[WC] ordered Sr₀.₅Ca₀.₅N₂ (C2): electronic DOS in a window of about ±0.2 eV centered on the Fermi energy = 0.438 states/eV per atom
[r2SCAN meta-GGA] TiMoCN (I-4m2): electronic DOS in a window of about ±0.2 eV centered on the Fermi energy = 0.563 states/eV per atom
[r2SCAN+SOC] Mg₂Cu₂Al intermetallic (Immm), on the lattice of Mg2Pd2Al: electronic DOS in a window of about ±0.2 eV centered on the Fermi energy = 0.280 states/eV per atom
[rVV10] NaCl-type ZnTe: electronic DOS in a window of about ±0.2 eV centered on the Fermi energy = 0.587 states/eV per atom, average Fermi velocity = 6.045 10⁵ m/s